thermal ALD of NiSi on Ni/Si-terminated NiSi(111) from NiCp(NO), then Si3H8, doses: 10 Pa for 2 s then 100 Pa for 10 s, with 5 s purges by a mean-field microkinetic model on RPBE//rev-vdW-DF2 (worse than guessing on published processes) (remark: this model missed its lab check; the model has no sink for the precursor's carbon, so any that stays limits growth; saturation is unsure, as dense layers rebuild the surface; no growth of NiSi, with solid Si3N4 favoured; that may be false, as this functional puts deposition too far uphill) -> net Ni growth per cycle (200 °C) 0.00 atoms/nm², net Si growth per cycle (200 °C) 0.00 atoms/nm², net Ni growth per cycle (300 °C) 0.015 atoms/nm², net Si growth per cycle (300 °C) 0.030 atoms/nm²
thermal ALD of Ni on Ni(111) from Ni(N,N′-dimethylacetamidinate)2, then NH3, doses: 10 Pa for 2 s then 100 Pa for 10 s, with 5 s purges, Me-amd: N,N'-dimethylacetamidinate by a mean-field microkinetic model on r2SCAN+rVV10//rev-vdW-DF2 (worse than guessing on published processes) (remark: this model missed its lab check; the model has no sink for the precursor's carbon, so any that stays limits growth; saturation is unsure, as dense layers rebuild the surface; no growth of Ni, with solid C favoured; that may be false, as this functional puts deposition too far uphill) -> net Ni growth per cycle (100 °C) 0.00 atoms/nm², net Ni growth per cycle (200 °C) 0.00 atoms/nm²
thermal ALD of Ni2Si on Ni-terminated δ-Ni2Si(100) (axes b < a < c) from Ni(CH2CHCH2)Cp, then SiH4, then H2, doses: 10 Pa for 2 s then 100 Pa for 10 s then 100 Pa for 10 s, with 5 s purges by a mean-field microkinetic model on optB88-vdW//rev-vdW-DF2 (worse than guessing on published processes) (remark: this model missed its lab check; growth from the precursor alone may be false; the precursor already loosens a ligand as it lands; the model has no sink for the precursor's carbon, so any that stays limits growth; saturation is unsure, as dense layers rebuild the surface; self-limited growth, off the film's composition) -> net Ni growth per cycle (100 °C) 2.6 atoms/nm², net Si growth per cycle (100 °C) 5.2 atoms/nm², net Ni growth per cycle (200 °C) 2.5 atoms/nm², net Si growth per cycle (200 °C) 4.9 atoms/nm²